DFT results

orthorhombic SrLiCs2Cl5 [Cmc21]; r2SCAN+rVV10; volume per atom 32 Å³/atom
monoclinic Sn2Ga6Zn [C2/m]; r2SCAN; volume per atom 22 Å³/atom